Computed values

crystal, space group, functional, result, expt.
RhMg2, I4/mmm, r2SCAN meta-GGA, ρ_calc 4.97 g/cc; decomposition energy ΔEd (compound minus competing phases) -28 meV atom⁻¹; cohesive energy Ec 3.38 eV per atom; DOS at the Fermi level 0.30 per eV per atom, -
rock-salt GeSe, Fm-3m, r2SCAN+rVV10, ρ_calc 5.76 g/cc; decomposition energy ΔEd (compound minus competing phases) 76 meV atom⁻¹; cohesive energy Ec 3.55 eV per atom, "GeSe (Pnma): cohesive energy 642 kJ/mol (heats of formation); GeSe (orthorhombic, Pnma): density 5.6 g/cm³ (298 K)"
MoCdSr2O6, C2/m, r2SCAN meta-GGA, ρ_calc 5.85 g/cc; decomposition energy ΔEd (compound minus competing phases) 16 meV atom⁻¹; cohesive energy Ec 5.24 eV per atom, -
ZnMgP, P-3m1, r2SCAN meta-GGA, ρ_calc 3.27 g/cc; decomposition energy ΔEd (compound minus competing phases) 194 meV atom⁻¹; cohesive energy Ec 2.54 eV per atom, -
molybdenum difluoride dioxide (MoO2F2), Cmcm, r2SCAN+rVV10, ρ_calc 4.37 g/cc; decomposition energy ΔEd (compound minus competing phases) -30 meV atom⁻¹; cohesive energy Ec 5.14 eV per atom, MoO2F2 (phase not stated): density 3.494 g/cm³ (298 K)
LiCaCd, Pnma, r2SCAN meta-GGA, ρ_calc 3.42 g/cc; decomposition energy ΔEd (compound minus competing phases) 12 meV atom⁻¹; cohesive energy Ec 1.82 eV per atom; DOS at the Fermi level 0.65 per eV per atom, -
magnesium niobate (MgNb2O6), P-3, r2SCAN meta-GGA, ρ_calc 4.85 g/cc; decomposition energy ΔEd (compound minus competing phases) 90 meV atom⁻¹; cohesive energy Ec 6.42 eV per atom, "MgNb2O6 (magnocolumbite, Pbcn): density 4.99 g/cm³"
AlAsSe3, Cmc21, r2SCAN+rVV10, ρ_calc 4.57 g/cc; decomposition energy ΔEd (compound minus competing phases) 50 meV atom⁻¹; cohesive energy Ec 3.50 eV per atom, -
Pt2Tc2B, P3m1, r2SCANh, ρ_calc 15.23 g/cc, -
In2HgLi2, I4/mmm, r2SCAN+rVV10, ρ_calc 7.44 g/cc; decomposition energy ΔEd (compound minus competing phases) 39 meV atom⁻¹; cohesive energy Ec 2.14 eV per atom; DOS at the Fermi level 0.26 per eV per atom, -
HfTl2F6, R3m, r2SCAN meta-GGA, ρ_calc 5.58 g/cc; cohesive energy Ec 4.87 eV per atom, -
CuBaO3, Pm-3m, r2SCAN+rVV10, ρ_calc 6.78 g/cc; cohesive energy Ec 4.51 eV per atom; DOS at the Fermi level 0.671 per eV per atom, -
AlLi2NaAs2, I-42d, r2SCAN meta-GGA, ρ_calc 2.99 g/cc; decomposition energy ΔEd (compound minus competing phases) 37 meV atom⁻¹; cohesive energy Ec 2.99 eV per atom, -
ThCaSe2, R3m, r2SCAN meta-GGA, ρ_calc 6.77 g/cc; cohesive energy Ec 5.22 eV per atom; DOS at the Fermi level 0.09 per eV per atom, -
TbPo, P-6m2, r2SCAN meta-GGA, ρ_calc 9.58 g/cc; DOS at the Fermi level 0.305 per eV per atom, -
ReWZr, Imma, r2SCAN meta-GGA, ρ_calc 14.23 g/cc; decomposition energy ΔEd (compound minus competing phases) 2 meV atom⁻¹; cohesive energy Ec 7.36 eV per atom; DOS at the Fermi level 0.56 per eV per atom, -